{"formula": "sulvanite copper niobium sulfide", "sg": "P-43m", "case": "Mn-on-Nb substitution", "xc": "r2SCAN with HSE06 band edges", "charge-state transition level (0/-) referenced to the VBM [eV]": 1.78, "charge-state transition level (0/-) under the CBM [eV]": 0.85, "charge-state transition level (-/2-) referenced to the VBM [eV]": 2.52, "charge-state transition level (-/2-) under the CBM [eV]": 0.11}
{"formula": "zircon-type yttrium orthoarsenate", "sg": "I41/amd", "case": "F-on-O substitution, at the allowed chemical potentials that minimize its formation energy", "xc": "r2SCAN with HSE06 band edges", "remark": "further charges may be stable", "defect formation energy at the valence band maximum (q = +1) [eV]": -1.78, "defect formation energy at the valence band maximum (q = 0) [eV]": 1.90, "defect formation energy at the valence band maximum (q = -1) [eV]": 5.39}
{"formula": "MgTiIrAl", "sg": "F-43m", "case": "B on Al's site, in the growth that favours it most", "xc": "r2SCAN with HSE06 band edges", "defect formation energy E^f for a mid-gap Fermi level [eV]": 3.14}
{"formula": "chalcopyrite BeGeP2", "case": "Ge antisite on the P site", "xc": "r2SCAN with HSE06 band edges", "ZPL energy for electron capture by the 0 charge state [eV]": 0.96, "reorganization energy for electron capture by the q = 0 defect [eV]": 0.23, "average phonon energy for electron capture in charge state 0 [meV]": 54, "lower bound on the electron–phonon coupling strength (Huang–Rhys S) for electron capture at defect charge 0": 4.3, "classical energy barrier to non-radiative electron capture by the defect in charge state 0 [eV]": 0.60, "PL peak position for radiative electron capture by the 0 charge state [eV]": 0.74}
{"formula": "PuSn3", "sg": "Pm-3m", "case": "(110) surface, top layer 2 Sn, then PuSn and, on the other side, top layer PuSn, then 2 Sn", "xc": "r²SCAN", "average surface energy [J m-2]": 0.78, "tensile surface stress averaged over both faces and all in-plane directions [N/m]": 0.9}
{"formula": "Ag2NiO2", "sg": "C2/m", "case": "(11-2) surface, top layer AgO, then Ni", "xc": "r²SCAN", "displacement of surface silver atoms away from the middle of the slab [Å]": 0.07, "displacement of surface oxygen atoms away from the middle of the slab [Å]": -0.03}
{"formula": "Ba2GeSb4S10", "sg": "P42/mbc", "case": "S vacancy, site 16i at 0.02 0.32 0.13", "xc": "DD-RSH-CAM", "remark": "further charges may be stable", "charge-state transition level (2+/0) referenced to the VBM [eV]": 0.76, "charge-state transition level (2+/0) under the CBM [eV]": 1.37}
{"formula": "Sr2PdSi", "sg": "R3m", "xc": "r2SCAN+rVV10", "energy of exfoliation [meV/Å^2]": 41.4, "exfoliation energy [meV per atom]": 166, "Fermi-level DOS of the isolated layer [per eV per atom]": 0.41, "work function of the layer [eV]": 2.83, "monolayer thickness between outermost atomic centers [Å]": 3.81}
{"formula": "In2AlAs3", "sg": "I-4m2", "case": "In vacancy, in the growth that favours it most", "xc": "r2SCAN+rVV10 with HSE06 band edges", "remark": "further charges may be stable", "defect formation energy E^f for a mid-gap Fermi level [eV]": 2.24}
{"formula": "beta-Si3N4", "sg": "P63/m", "case": "vacancy of N next to interstitial H", "xc": "r²SCAN", "binding energy of the complex for (V_N-H_i)^2+ from V_N^+ + H_i^+ (energy released on pairing) [eV]": 0.26, "binding energy of the complex for (V_N-H_i)^2- from V_N^- + H_i^- (energy released on pairing) [eV]": 1.21, "binding energy of the complex for (V_N-H_i)^3- from V_N^2- + H_i^- (energy released on pairing) [eV]": 0.59}
{"formula": "CoSn2O5", "sg": "Cmcm", "case": "(100) surface, ending in half a plane of CoSn2O5 over CoSn2O5, from the bulk band edges", "xc": "r2SCAN+U", "ionization energy [eV]": 5.84}
{"formula": "Ca3TaO6", "sg": "R-3", "case": "(11-20) surface, top layer O, then Ca", "xc": "r²SCAN", "work function [eV]": 5.54}
{"formula": "PdGeO4", "sg": "C2/m", "case": "Cr-on-Pd substitution", "xc": "r2SCAN+rVV10 with HSE06 band edges", "zero-phonon transition energy for hole capture by the q = -1 defect [eV]": 2.08, "structural relaxation energy after a defect of charge -1 captures a hole [eV]": 0.36, "mean phonon energy of the q → q + 1 hole-capture transition with q = -1 [meV]": 71, "lower-bound Huang-Rhys factor for capture of a hole by the defect with charge -1": 5.1, "classical barrier height Eb for nonradiative h⁺ capture at q = -1 [eV]": 2.04, "peak emission energy Eem for hole capture at charge -1 (if radiative) [eV]": 1.72}
{"formula": "Sr5Ge2N6", "sg": "C2/c", "case": "vanadium-on-Ge substitution", "xc": "r2SCAN with HSE06 band edges", "remark": "further charges may be stable", "zero-phonon transition energy for hole capture by the q = 0 defect [eV]": 2.22, "structural relaxation energy after a defect of charge 0 captures a hole [eV]": 0.71, "mean phonon energy of the q → q + 1 hole-capture transition with q = 0 [meV]": 68, "lower-bound Huang-Rhys factor for capture of a hole by the defect with charge 0": 10.5, "classical barrier height Eb for nonradiative h⁺ capture at q = 0 [eV]": 0.81, "peak emission energy Eem for hole capture at charge 0 (if radiative) [eV]": 1.51}
{"formula": "cubic scandium sesquioxide", "case": "Mg-on-Sc substitution next to a Mg-on-Sc substitution", "xc": "PBE0", "charge-state transition level (0/2-) referenced to the VBM [eV]": 1.75}
{"formula": "Mg3WO6", "sg": "R-3", "case": "H interstitial defect", "xc": "r2SCAN with HSE06 band edges", "charge-state transition level (+/0) referenced to the VBM [eV]": 3.64, "charge-state transition level (+/0) under the CBM [eV]": 1.17}